Computed values

## CaRh₂Ge₂ (101) surface in I4/mmm, #139, Rh-terminated, with Ge beneath
DFT (r2SCAN) results
workfunction: 4.9 eV

## NbRh₂Cu (111) surface in P4/mmm, #123, NbRh₂Cu-terminated, with NbRh₂Cu beneath
DFT (r2SCAN) results
workfunction: 5.0 eV

## ErFe₄Al₈ (101) surface in I4/mmm, #139, Al-terminated, with ErFe₂Al₂ beneath
DFT (r2SCAN) results
workfunction: 4.1 eV

## Li(O₂)₄ (112̄0) surface in R3̄m, #166, terminated by 4 O, with LiO₄ beneath
DFT (r2SCAN) results
workfunction: 4.9 eV

## SrCu2Ge2 in I4/mmm, (001) surface, ending in half a plane of Sr over Ge
DFT (r2SCAN) results
workfunction: 2.3 eV

## open-framework Si (Si24) in Cmcm, #63, (001) surface, Si-terminated, with Si and Si beneath
DFT (r2SCAN) results
workfunction: 4.7 eV
experiment: Si (Fd-3m): work function = 4.8 eV (single crystal, (001) face, clean 2x1 reconstructed surface, doping below 1e18 cm-3, photoemission yield spectroscopy)

## WFeP₈ (0001) surface in P3̄1c, #163, terminated by a half-occupied layer of Fe, with P beneath
DFT (r2SCAN) results
workfunction: 4.5 eV

## AlCr₂Se₄ (111) surface in Fd3̄m, #227, Al-terminated, with 3 Se beneath
DFT (r2SCAN) results
workfunction: 5.1 eV

## Mn₂Co₄GaSi (101̄1) surface in R3̄m, #166, terminated by a half-occupied layer of Ga, with Co beneath
DFT (r2SCAN) results
workfunction: 4.4 eV

## Sc2RhCuGa4 in Amm2, (100) surface, ending in half a plane of ScCu over Ga
DFT (r2SCAN) results
workfunction: 3.9 eV

## La₆SiSe₂S₃ (001) surface in C2/m, #12, Se-terminated, with La beneath
r2SCAN+rVV10 results
workfunction: 3.2 eV

## LaCuGe₂ (001) surface in Cmcm, #63, LaCuGe₂-terminated, with LaCuGe₂ beneath
DFT (r2SCAN) results
workfunction: 3.8 eV

## Sr₂CuZnO₂Se₂ (101̄1) surface in P3m1, #156, O-terminated, with Sr beneath
DFT (r2SCAN) results
workfunction: 3.4 eV

## MgPt₅Ge (100) surface in P4/mmm, #123, MgPt₂-terminated, with Pt₃Ge beneath
DFT (r2SCAN) results
workfunction: 4.5 eV

## Sc4In3Al in P4/mmm, (104) surface, ending in Sc4In3Al over Sc4In3Al
DFT (r2SCAN) results
workfunction: 4.0 eV

## Co₂Al₅ (101̄1) surface in P6₃/mmc, #194, terminated by 2 Al, with 2 Al and Al beneath
DFT (r2SCAN) results
workfunction: 4.1 eV

## L12 Ni₃Ge (111) surface in Pm3̄m, #221, Ni₃Ge-terminated, with Ni₃Ge beneath
DFT (r2SCAN) results
workfunction: 4.9 eV

## Ca₄IrGa₃ (010) surface in Pmm2, #25, Ca₂Ga₂-terminated, with Ca₂IrGa beneath
DFT (r2SCAN) results
workfunction: 3.1 eV

## Ti4IrAg in P4/mmm, (001) surface, ending in half a plane of Ag over Ti
DFT (r2SCAN) results
workfunction: 4.1 eV

## ThNi2Si2 in I4/mmm, (001) surface, ending in Si over 2 Ni
DFT (r2SCAN) results
workfunction: 4.8 eV

## ZnGeAs₂ (011̄2) surface in R3m, #160, terminated by a half-occupied layer of Zn, with Ge beneath
DFT (r2SCAN) results
workfunction: 4.1 eV

## Zr₃Fe₃GaGe₂ (0001) surface in P6̄2m, #189, Zr₃Ga-terminated, with Fe₃Ge₂ beneath
DFT (r2SCAN) results
workfunction: 3.9 eV

## MnRu (100) surface in Pm3̄m, #221, Mn-terminated, with Ru beneath
DFT (r2SCAN) results
workfunction: 3.6 eV

## HfTiN (010) surface in Cmmm, #65, Ti₂N₂-terminated, with Hf beneath
DFT (r2SCAN) results
workfunction: 3.0 eV